cesium lanthanum cadmium oxide CsLaCdO3 (space group P21/m) / r²SCAN / mean electron effective mass: 0.67 m_e
Ba2HF10P (space group P-1) / r²SCAN / mean electron effective mass: 0.66 m_e